Computed values

AuGaS2 (P4/nmm), on the lattice of AuGaSe2 by PBEsol (remark: doubtful) -> density of electronic states g(E) within roughly 0.2 eV on either side of the Fermi level 0.269 states/eV per atom
FeGeSi (Ima2), moments aligned ferromagnetically by PBE -> net spin moment 0.3 μB/atom
SrPdCoBi₂ (P2₁/m) by PBE -> a-axis length 4.832 Å, length of lattice vector b 4.474 Å, c 11.54 Å, angle between the a and c axes of the conventional cell 93.80 deg
TbRhSi₃ (I4mm), +0.75% biaxial strain parallel to (001) by CHGNet 0.3.0 (machine-learned potential) -> strain energy 0.587 meV/atom, average in-plane stress (σ_xx + σ_yy)/2 (tensile > 0) 0.638 GPa